Simulation summary

orthorhombic intermetallic SrAg2GaSn in Imm2 was studied in DFT (r2SCAN), where its mean imaginary part of the interband dielectric function from 800 to 2500 nm equals 20.

Within DFT (r2SCAN), orthorhombic YRu2SiC in Cmcm is found to have a mean imaginary part of the interband dielectric function from 800 to 2500 nm of 30.

Ni2TaAl in P63/mmc was studied in DFT (r2SCAN), where its mean imaginary part of the interband dielectric function from 800 to 2500 nm equals 21.

orthorhombic neptunium silicide (NpSi) in Cmcm was studied in DFT (r2SCAN), where its mean imaginary part of the interband dielectric function from 800 to 2500 nm equals 32.

tetragonal intermetallic AgAu12Zn3 in P4/mmm was studied in DFT (r2SCAN), where its mean imaginary part of the interband dielectric function from 800 to 2500 nm equals 28.

tetragonal terbium gold silicide (TbAu2Si2) in I4/mmm was studied in DFT (r2SCAN), where its mean imaginary part of the interband dielectric function from 800 to 2500 nm equals 23.

Within DFT (r2SCAN), tetragonal intermetallic Sc3ZrPt12 in P4/mmm is found to have a mean imaginary part of the interband dielectric function from 800 to 2500 nm of 20.

Within DFT (r2SCAN), tetragonal intermetallic Rh4CuAl5 in P4/mmm is found to have a mean imaginary part of the interband dielectric function from 800 to 2500 nm of 31.

tetragonal intermetallic Mo5CrGa2 in P-4m2 was studied in DFT (r2SCAN), where its mean imaginary part of the interband dielectric function from 800 to 2500 nm equals 52.

Within DFT (r2SCAN), hexagonal magnesium tantalum boride (MgTa2B6) in P6/mmm is found to have a mean imaginary part of the interband dielectric function from 800 to 2500 nm of 30.

tetragonal tantalum arsenide (Ta3As) in I-4 was studied in DFT (r2SCAN), where its mean imaginary part of the interband dielectric function from 800 to 2500 nm equals 49.

Within DFT (r2SCAN), tetragonal intermetallic Y2TiIr4Ga3 in P-4m2 is found to have a mean imaginary part of the interband dielectric function from 800 to 2500 nm of 33.

Within DFT (r2SCAN), tetragonal titanium tin arsenide (TiSnAs) in P4/nmm is found to have a mean imaginary part of the interband dielectric function from 800 to 2500 nm of 24.

Within DFT (r2SCAN), cubic Y4PS3 in Pm-3m is found to have a mean imaginary part of the interband dielectric function from 800 to 2500 nm of 3.5.

Within DFT (r2SCAN), tetragonal intermetallic NiCuSn in P42/mmc is found to have a mean imaginary part of the interband dielectric function from 800 to 2500 nm of 17.

hexagonal intermetallic HfZrPd6 in P63/mmc was studied in DFT (r2SCAN), where its mean imaginary part of the interband dielectric function from 800 to 2500 nm equals 13.

Within DFT (r2SCAN), tetragonal intermetallic TiVGa2 in P4/mmm is found to have a mean imaginary part of the interband dielectric function from 800 to 2500 nm of 30.

Pd2Cu in P63/mmc was studied in DFT (r2SCAN), where its mean imaginary part of the interband dielectric function from 800 to 2500 nm equals 46.

Hf6RuIr5 in P2/m was studied in DFT (r2SCAN), where its mean imaginary part of the interband dielectric function from 800 to 2500 nm equals 36.

Within DFT (r2SCAN), hexagonal V4AlGeC2 in P-6m2 is found to have a mean imaginary part of the interband dielectric function from 800 to 2500 nm of 33.

Within DFT (r2SCAN), orthorhombic hafnium silicide (Hf2Si) in Pnma is found to have a mean imaginary part of the interband dielectric function from 800 to 2500 nm of 35.

Within DFT (r2SCAN), triclinic intermetallic Pd5Ag2Au2 in P-1 is found to have a mean imaginary part of the interband dielectric function from 800 to 2500 nm of 40.

tetragonal intermetallic Sc5ZrIn4 in P4/mmm was studied in DFT (r2SCAN), where its mean imaginary part of the interband dielectric function from 800 to 2500 nm equals 31.

hexagonal ZrTiSbP in P-6m2 was studied in DFT (r2SCAN), where its mean imaginary part of the interband dielectric function from 800 to 2500 nm equals 34.